Task: estimate the DD-r²SCANH result for trigonal Li₂TiF₆ (P3̄1m) ([0001]–[11̄00] shear strain: +1.12%).
Answer: calculated VBM–CBM gap 9.92 eV

Q: What does hybrid DFT (HSE06) give for VTi2SiC4 (P3m1) (-1.5% uniaxial strain along [11-20], other dimensions held)?
A: The D(E) averaged from about 0.2 eV below to about 0.2 eV above E_F is 0.200 states/eV per atom, the E_strain is 2.882 meV per atom and the uniaxial stress σ (positive in tension) is -5.271 GPa.

Task: estimate the optPBE-vdW result for monoclinic Ga₂Al₃Se₈ (C2/m).
Answer: ΔH_f -0.67 eV atom⁻¹

Task: estimate the r²SCAN+rVV10 result for monoclinic SnMo₂S₅Se (Cm) (-3% equibiaxial strain in (001)).
Answer: unit-cell parameter a 13.35 Å, b-axis length 3.242 Å, c 8.860 Å, calculated density 5.082 g/cm³, mean nearest-neighbour distance 2.448 Å and shortest Mo nearest-neighbour distance 2.365 Å